Calculated properties

## cubic BiPtLi [F-43m, #216]
r²SCAN+rVV10 results
mean atomic volume: 20.9 Å^3/atom

## cubic AlBeRu$_2$ [Fm-3m, #225]
GGA-PBE results
formation energy per atom: -0.33 eV atom⁻¹

## CsTi2Cu2As3 [P-4m2]
r2SCAN meta-GGA results
max. atomic moment: 0.26 μB
magnetic polarization J: 0.04 T
abs((N_↑ − N_↓)/(N_↑ + N_↓)) at E$_F$: 18 %
energy of the lowest non-ferromagnetic order relative to the ferromagnetic state: 0.0 meV per magnetic atom

## tetragonal In$_2$Ti$_2$Li [I4/mmm, #139]
GGA-PBE results
crystallographic density D$_x$: 5.84 g/cc
energy relative to competing phases: 42 meV atom⁻¹
cohesive energy per atom: 3.52 eV atom⁻¹
density of states at the Fermi level: 0.82 per eV per atom